According to HSE06, substitutional Ag on the Si site in ordered Ge0.25Si0.75 (P-4m2) (an ordered alloy, on the 2g site with 2 Si + 2 Ge neighbours at a mean 2.38 Å) has a nearest-neighbour Ag–Si distance, charge state +1 of 2.48 Å, a displacement of Ag from the lattice site in charge state +1 of 0.07 Å, a nearest-neighbour Ag–Si distance, charge state 0 of 2.41 Å, a displacement of Ag from the lattice site in charge state 0 of 0.17 Å, a nearest-neighbour Ag–Si distance, charge state -1 of 2.40 Å and a displacement of Ag from the lattice site in charge state -1 of 0.12 Å.
According to r²SCAN, substitutional Ag on the Ge site in zinc blende Ge0.5Si0.5 has a nearest-neighbour Ag–Si distance, charge state 0 of 2.38 Å, a displacement of Ag from the lattice site in charge state 0 of 0.09 Å, a nearest-neighbour Ag–Si distance, charge state -1 of 2.36 Å, a displacement of Ag from the lattice site in charge state -1 of 0.05 Å, a nearest-neighbour Ag–Si distance, charge state -2 of 2.35 Å and a displacement of Ag from the lattice site in charge state -2 of 0.02 Å.